First-principles data

clean β-Ga₂O₃(010) slab, surface Ga atom (bonded to 3 O, and to O of the adsorbate; 0.4 Å below the adsorbate-free surface's top heavy atom) beside intact adsorbed acetic acid, at a coverage of 0.73/nm²; PBEsol ΔSCF on r²SCAN+rVV10 geometries (remark: its lab check passed, but had no case like this; the surface is metastable, as it has a lower form; at best metastable, as a reacted form is lower; a bond of the surface opens); XPS chemical shift of Ga 2p3/2 from the substrate component 0.26 eV
4H-SiC, complex of a Si vacancy and a Sc-for-Si substitution (VSi–ScSi), both on k sites of Si, spin moment 2 μB in charge state -1 and 3 μB in charge state -2, metastable in charge state -2; r²SCAN (remark: the same atoms are lower as another defect; the spin is unsure; a lower electronic state was found; the pair isn't bound at some charges; such values missed their lab check); relaxation energy in charge state -1, from the equilibrium geometry of charge state -2 0.34 eV; relaxation energy in charge state -2, from the equilibrium geometry of charge state -1 1.80 eV